With GGA-PBE, we obtain for In$_{3}$AuSn intermetallic in Cm (-1% strain applied along the [010] axis) a largest In–ligand distance in the first coordination shell of 3.224 Å and an average transverse strain of 0.414 %.